Simulation summary

Within r2SCAN, an Y-for-Ba substitution (14-fold site) in Ba₅Ga₅Sn (space group P6̄m2) (1/15 substitution) is found to have an a-axis length of 5.972 angstrom, a cell parameter along the c axis of 10.87 angstrom, a ⟨dNN⟩ (dopant site, 14-fold coordination) of 3.457 angstrom and a per-atom volume change ΔV/V0 of -2.374 %.
LiBa₅Nb₄O₁₅ (space group R3̄m) was studied in r²SCAN+D3(BJ), where its electronic density of states near the Fermi level (within about 0.4 eV) equals 0.148 states/eV per atom.